Simulation summary

Q: What does r2SCAN give for monoclinic Tl$_2$AcReO$_6$ (C2/m, #12)?
A: The avg. Bader charge (Tl) is 0.80 e, the avg. Bader charge (Ac) is 2.32 e, the avg. Bader charge (Re) is 3.12 e and the avg. Bader charge (O) is -1.17 e.

Task: estimate the r2SCAN+rVV10 result for PbThCl14 (P1).
Answer: avg. Bader charge (Pb) 1.70 e, avg. Bader charge (Th) 2.60 e and avg. Bader charge (Cl) -0.31 e

Task: estimate the r2SCAN result for LiNb2O4 (Pnnm).
Answer: avg. Bader charge (Li) 0.91 e, avg. Bader charge (Nb) 2.03 e and avg. Bader charge (O) -1.24 e

Task: estimate the r2SCAN result for tetragonal CaLa$_2$Pd$_4$Sb$_3$ (P-4m2, #115).
Answer: avg. Bader charge (Ca) 1.31 e, avg. Bader charge (La) 1.58 e, avg. Bader charge (Pd) -0.81 e and avg. Bader charge (Sb) -0.40 e

Q: What does r2SCAN+rVV10 give for triclinic C$_{21}$H$_{18}$O (P-1, #2)?
A: The avg. Bader charge (C) is 0.01 e, the avg. Bader charge (H) is 0.05 e and the avg. Bader charge (O) is -1.20 e.

Task: estimate the r2SCAN result for cubic NiPdCuGa (F-43m, #216).
Answer: avg. Bader charge (Ni) -0.09 e, avg. Bader charge (Pd) -0.55 e, avg. Bader charge (Cu) 0.13 e and avg. Bader charge (Ga) 0.51 e

Q: What does r2SCAN give for orthorhombic Ba$_5$(BO$_3$)$_3$(CN) (C222$_1$, #20)?
A: The avg. Bader charge (Ba) is 1.61 e, the avg. Bader charge (B) is 2.38 e, the avg. Bader charge (C) is 0.73 e, the avg. Bader charge (O) is -1.60 e and the avg. Bader charge (N) is -1.58 e.

Q: What does r2SCAN+rVV10 give for trigonal V$_2$CSe$_2$ (P-3m1, #164)?
A: The avg. Bader charge (V) is 1.46 e, the avg. Bader charge (C) is -1.76 e and the avg. Bader charge (Se) is -0.58 e.

Q: What does r2SCAN give for monoclinic InGa$_4$Al (C2/m, #12)?
A: The avg. Bader charge (In) is 0.24 e, the avg. Bader charge (Ga) is -0.31 e and the avg. Bader charge (Al) is 1.01 e.

Task: estimate the r2SCAN result for monoclinic Cr$_2$Pd$_5$Pt$_5$ (C2/m, #12).
Answer: avg. Bader charge (Cr) 1.15 e, avg. Bader charge (Pd) -0.06 e and avg. Bader charge (Pt) -0.40 e

Task: estimate the r2SCAN result for K2NiF4-type Ba2RuO4 (I4/mmm).
Answer: avg. Bader charge (Ba) 1.55 e, avg. Bader charge (Ru) 1.79 e and avg. Bader charge (O) -1.22 e

Task: estimate the r2SCAN result for PtZnAl2 (Cmcm).
Answer: avg. Bader charge (Pt) -3.13 e, avg. Bader charge (Zn) 0.29 e and avg. Bader charge (Al) 1.42 e

Q: What does r2SCAN give for Co2IrPt (R-3m)?
A: The avg. Bader charge (Co) is 0.43 e, the avg. Bader charge (Ir) is -0.42 e and the avg. Bader charge (Pt) is -0.43 e.

Task: estimate the r2SCAN result for tetragonal Ni$_4$Rh (I4/m, #87).
Answer: avg. Bader charge (Ni) 0.08 e and avg. Bader charge (Rh) -0.32 e

Q: What does r2SCAN give for monoclinic BaCuUS$_4$ (P2$_1$/m, #11)?
A: The avg. Bader charge (Ba) is 1.50 e, the avg. Bader charge (Cu) is 0.51 e, the avg. Bader charge (U) is 2.12 e and the avg. Bader charge (S) is -1.03 e.

Q: What does r2SCAN give for orthorhombic TlCuZrS$_3$ (Cmcm, #63)?
A: The avg. Bader charge (Tl) is 0.70 e, the avg. Bader charge (Cu) is 0.46 e, the avg. Bader charge (Zr) is 2.15 e and the avg. Bader charge (S) is -1.10 e.

Q: What does r2SCAN give for tetragonal NbV$_2$Ir (P4$_2$/mmc, #131)?
A: The avg. Bader charge (Nb) is 0.80 e, the avg. Bader charge (V) is 0.78 e and the avg. Bader charge (Ir) is -2.35 e.

Q: What does r2SCAN give for monoclinic Ba(O$_2$)$_2$ (C2/c, #15)?
A: The avg. Bader charge (Ba) is 1.66 e and the avg. Bader charge (O) is -0.42 e.

Task: estimate the r2SCAN result for Ag5Zn2F12 (C2/m).
Answer: avg. Bader charge (Ag) 1.09 e, avg. Bader charge (Zn) 1.51 e and avg. Bader charge (F) -0.71 e

Q: What does r2SCAN give for monoclinic LiAc$_2$PdO$_6$ (P2$_1$/c, #14)?
A: The avg. Bader charge (Li) is 0.90 e, the avg. Bader charge (Pd) is 1.55 e, the avg. Bader charge (Ac) is 2.30 e and the avg. Bader charge (O) is -1.17 e.

Task: estimate the r2SCAN result for cubic RuPt$_7$ (Fm-3m, #225).
Answer: avg. Bader charge (Ru) 0.55 e and avg. Bader charge (Pt) -0.08 e

Q: What does r2SCAN give for AcAgHg (P-6m2)?
A: The avg. Bader charge (Ac) is 1.63 e, the avg. Bader charge (Ag) is -0.68 e and the avg. Bader charge (Hg) is -0.95 e.

Task: estimate the r2SCAN result for triclinic Zr$_6$RuN (P-1, #2).
Answer: avg. Bader charge (Zr) 0.75 e, avg. Bader charge (Ru) -2.56 e and avg. Bader charge (N) -1.94 e

Q: What does r2SCAN give for rhombohedral LaPtCu$_2$ (R3m, #160)?
A: The avg. Bader charge (La) is 1.57 e, the avg. Bader charge (Pt) is -1.23 e and the avg. Bader charge (Cu) is -0.17 e.

Task: estimate the r2SCAN result for Pd14AgZn (Amm2).
Answer: avg. Bader charge (Pd) -0.05 e, avg. Bader charge (Ag) 0.10 e and avg. Bader charge (Zn) 0.58 e

Q: What does r2SCAN give for TlTaV2O8 (Pnma)?
A: The avg. Bader charge (Tl) is 0.87 e, the avg. Bader charge (Ta) is 3.10 e, the avg. Bader charge (V) is 2.29 e and the avg. Bader charge (O) is -1.07 e.

Task: estimate the r2SCAN result for monoclinic PdAu$_2$Ga$_8$ (C2/m, #12).
Answer: avg. Bader charge (Pd) -0.82 e, avg. Bader charge (Au) -1.00 e and avg. Bader charge (Ga) 0.35 e

Task: estimate the r2SCAN result for orthorhombic SrPt$_2$Zn$_5$ (Immm, #71).
Answer: avg. Bader charge (Sr) 1.42 e, avg. Bader charge (Pt) -1.31 e and avg. Bader charge (Zn) 0.24 e

Q: What does r2SCAN give for rhombohedral V$_3$Cr$_3$Si$_2$ (R32, #155)?
A: The avg. Bader charge (V) is 0.71 e, the avg. Bader charge (Cr) is 0.08 e and the avg. Bader charge (Si) is -1.19 e.

Q: What does r2SCAN+rVV10 give for monoclinic Na$_3$ScSb$_2$Se$_6$ (C2/m, #12)?
A: The avg. Bader charge (Na) is 0.85 e, the avg. Bader charge (Sc) is 1.81 e, the avg. Bader charge (Sb) is 1.09 e and the avg. Bader charge (Se) is -1.09 e.

Task: estimate the r2SCAN result for orthorhombic CaMg$_5$In$_6$ (Immm, #71).
Answer: avg. Bader charge (Ca) 1.26 e, avg. Bader charge (Mg) 1.38 e and avg. Bader charge (In) -1.36 e

Q: What does r2SCAN+rVV10 give for monoclinic C$_{20}$H$_{14}$Cl$_2$ (P2$_1$/c, #14)?
A: The avg. Bader charge (C) is -0.01 e, the avg. Bader charge (H) is 0.05 e and the avg. Bader charge (Cl) is -0.27 e.